First-principles data

r2SCAN+rVV10 run on SnS-type PbGeSSe monolayer with an upper Ge–S sublayer and a lower Pb–Se sublayer, uniform P reversal with clamped lattice, s the all-atom path length (remark: not checked against measurements) finished: polar displacement of the metals along the armchair axis at s = 1.2 Å = -0.33 Å, polar displacement of the metals along the armchair axis at s = 1.36 Å = -0.42 Å, polar displacement of the metals along the armchair axis at s = 1.54 Å = -0.49 Å